With r²SCAN+rVV10, we obtain for layered hexagonal phase of Al₀.₆₇Sc₀.₃₃N containing calcium at 2.08% and silicon at 2.08% of the cation sites, constrained to stay flat (stress-free, one quasi-random Al30Sc16SiCaN48 cell) (remark: not checked against measurements) an energy relative to the wurtzite phase of 82.8 meV per formula unit. Calculations on B3-type AlN with Sb at 8.33% cation-site occupancy (stress-free, one quasi-random Al44Sb4N48 cell) with r²SCAN+rVV10 (remark: not checked against measurements) yield an energy relative to the wurtzite phase of 32.3 meV per formula unit. Calculations on Ga-doped rocksalt Zn₀.₆₇Mg₀.₃₃O with Ga on 4.17% of cation sites and charge-compensating cation vacancies on 2.08% (stress-free, one quasi-random Zn29Mg16Ga2O48 cell) with LDA (remark: the same calculation in r2SCAN+rVV10 missed its lab check) yield an energy relative to the wurtzite phase of 19.2 meV per formula unit. With LDA, we obtain for Mg-substituted ZnS in the rocksalt structure (Mg cation-site fraction 41.7%) (stress-free, one quasi-random Zn28Mg20S48 cell) (remark: the same calculation in r2SCAN+rVV10 missed its lab check) an energy relative to the wurtzite phase of 251.4 meV per formula unit. Calculations on AlN in the zinc blende structure with calcium occupying 12.5% of the cation sites and compensating vacancies at 4.17% of the nitrogen sites (stress-free, one quasi-random Al42Ca6N46 cell) with HSE06 on r²SCAN+rVV10 geometries (remark: not checked against measurements) yield an energy relative to the wurtzite phase of 113.0 meV per formula unit. With PBEsol, we obtain for layered hexagonal phase of AlN containing lithium at 16.7% and phosphorus at 16.7% of the cation sites, constrained to stay flat (stress-free, one quasi-random Al32Li8P8N48 cell) (remark: not checked against measurements) an energy relative to the wurtzite phase of 168.1 meV per formula unit. Calculations on strontium and germanium co-doped AlN, rocksalt phase, at 4.17% and 4.17% of the cation sites, respectively (stress-free, one quasi-random Al44Sr2Ge2N48 cell) with HSE06 on r²SCAN+rVV10 geometries (remark: the same calculation in r2SCAN+rVV10 missed its lab check) yield an energy relative to the wurtzite phase of 414.6 meV per formula unit. Calculations on B3-type ZnS with Mg at 16.7% cation-site occupancy (stress-free, one quasi-random Zn40Mg8S48 cell) with PBEsol (remark: not checked against measurements) yield an energy relative to the wurtzite phase of -2.2 meV per formula unit. With PBEsol, we obtain for layered hexagonal phase of GaN containing zinc at 12.5% and germanium at 12.5% of the cation sites, constrained to stay flat (stress-free, one quasi-random Ga36Zn6Ge6N48 cell) (remark: not checked against measurements) an energy relative to the wurtzite phase of 426.5 meV per formula unit. With PBEsol, we obtain for cation-anion co-doped bulk Al₀.₇₅Sc₀.₂₅N in the graphite-like hexagonal phase (sheets held planar, Ca replacing 2.08% of cations and O replacing 2.08% of anions) (stress-free, one quasi-random Al35Sc12CaN47O cell) (remark: not checked against measurements) an energy relative to the wurtzite phase of 82.8 meV per formula unit. With HSE06 on r²SCAN+rVV10 geometries, we obtain for layered hexagonal phase of GaN containing beryllium at 25% and germanium at 25% of the cation sites, constrained to stay flat (stress-free, one quasi-random Ga24Be12Ge12N48 cell) (remark: not checked against measurements) an energy relative to the wurtzite phase of 460.3 meV per formula unit. Calculations on B3-type ZnS with Cd at 25% cation-site occupancy (stress-free, one quasi-random Zn36Cd12S48 cell) with r²SCAN+rVV10 (remark: not checked against measurements) yield an energy relative to the wurtzite phase of -2.0 meV per formula unit. With PBEsol, we obtain for layered hexagonal phase of Al₀.₇₅Sc₀.₂₅N containing magnesium at 8.33% and silicon at 8.33% of the cation sites, constrained to stay flat (stress-free, one quasi-random Al28Sc12Si4Mg4N48 cell) (remark: not checked against measurements) an energy relative to the wurtzite phase of 84.1 meV per formula unit. Calculations on zinc blende ZnO with Y on 12.5% of the cation sites and compensating vacancies on 6.25% of the cation sites (stress-free, one quasi-random Zn39Y6O48 cell) with LDA (remark: not checked against measurements) yield an energy relative to the wurtzite phase of 9.2 meV per formula unit. With r²SCAN, we obtain for layered hexagonal phase of AlN containing lithium at 12.5% and phosphorus at 12.5% of the cation sites, constrained to stay flat (stress-free, one quasi-random Al36Li6P6N48 cell) (remark: not checked against measurements) an energy relative to the wurtzite phase of 176.0 meV per formula unit. Calculations on layered hexagonal phase of AlN containing gallium at 16.7% and lutetium at 16.7% of the cation sites, constrained to stay flat (stress-free, one quasi-random Al32Ga8Lu8N48 cell) with r²SCAN+rVV10 (remark: not checked against measurements) yield an energy relative to the wurtzite phase of 237.1 meV per formula unit. Calculations on lithium and boron co-doped ZnO, rocksalt phase, at 8.33% and 8.33% of the cation sites, respectively (stress-free, one quasi-random Zn40Li4B4O48 cell) with HSE06 on r²SCAN+rVV10 geometries (remark: the same calculation in r2SCAN+rVV10 missed its lab check) yield an energy relative to the wurtzite phase of 221.1 meV per formula unit. With PBEsol, we obtain for zinc blende ZnS with Cd on 33.3% of the cation sites (stress-free, one quasi-random Zn32Cd16S48 cell) (remark: not checked against measurements) an energy relative to the wurtzite phase of -5.2 meV per formula unit. With r²SCAN+rVV10, we obtain for held-flat layered hexagonal AlN with As on the anion site at 4.17% occupancy (stress-free, Al48N46As2 cell) (remark: not checked against measurements) an energy relative to the wurtzite phase of 290.0 meV per formula unit. Calculations on zinc blende AlN with In on 8.33% of the cation sites and Gd on 8.33% of the cation sites (stress-free, one quasi-random Al40In4Gd4N48 cell) with r²SCAN (remark: not checked against measurements) yield an energy relative to the wurtzite phase of 49.8 meV per formula unit. With HSE06 on r²SCAN+rVV10 geometries, we obtain for planar-constrained hexagonal h-ZnO with 33.3% of the cations replaced by Mn (stress-free, one quasi-random Zn32Mn16O48 cell) (remark: not checked against measurements; an electronic state is unsure; a structure has almost no gap, so the k-mesh may be too coarse; sensitive to the k-mesh or electronic state) an energy relative to the wurtzite phase of 92.5 meV per formula unit. Calculations on layered hexagonal (held flat) Zn0.67Mg0.33O with Li on 4.17% of the cation sites and compensating vacancies on 2.08% of the O sites (stress-free, one quasi-random Zn30Mg16Li2O47 cell) with PBEsol (remark: not checked against measurements) yield an energy relative to the wurtzite phase of 38.6 meV per formula unit. With LDA, we obtain for planar-constrained hexagonal h-GaN with 4.17% of the cations replaced by Dy (stress-free, one quasi-random Ga46Dy2N48 cell) (remark: not checked against measurements) an energy relative to the wurtzite phase of 450.0 meV per formula unit. With r²SCAN+rVV10, we obtain for rock salt Al0.67Sc0.33N with C on 2.08% of the anion sites and O on 2.08% of the anion sites (stress-free, one quasi-random Al32Sc16CN46O cell) (remark: this method missed its lab check) an energy relative to the wurtzite phase of 108.6 meV per formula unit.